HSE gives a neutral Rh vacancy (site 2 of 3) in La2MnRh4Ge3 in P-4m2 (30-atom cell) (remark: not the ground state) a density of states within about 0.4 eV of the Fermi level of 0.446 states/eV per atom, a spin polarisation near the Fermi level of -1.91 %, a net spin moment of the cell of 12.9 μB and a largest spin moment on one atom of 4.291 μB.